According to LAK on r2SCAN geometries, an O atom (bonded to 3 Ga; 3.69 Å from the defect) at interstitial H (charge -1; as a hydroxyl; nearest metals Ga at 2.5 Å, In at 2.6 Å, Ga at 2.7 Å, Ga at 3.0 Å and Ga at 3.1 Å) in non-crystalline In-Ga oxide of metal composition In:Ga = 1:5 (remark: such values missed their lab check; a learned potential made the glass; metals trap two of the electrons, and in HSE06 such forms are almost never as stable as charge +1) has a quadrupole coupling C_Q of ¹⁷O of 4.49 MHz.